Computed values

DFT (r2SCAN) predicts that cubic IrRuO3 (Pm-3m) (remark: doubtful: two programs disagree under PBEsol) has a total magnetic moment per atom of 1.02 μB/atom.

DFT (r2SCAN) gives Ag4Au5Zn (P2/m) (+1% uniaxial strain along [100], other dimensions held) a density of states within about 0.2 eV of the Fermi energy of 0.264 states/eV per atom.

DFT-PBEsol predicts that tetragonal V4Mo3Ni (P4/mmm) has a density of states within about 0.2 eV of the Fermi energy of 1.081 states/eV per atom, a spin polarisation of the electronic states near the Fermi level of 5.71 % and a maximum site-projected spin moment of 0.183 μB.

DFT (LDA) gives cubic Cs2PbHgCl6 (Fm-3m) (-3.6% uniaxial strain along [111]) a theoretical smallest valence-to-conduction band gap at the same k-point of 2.051 eV.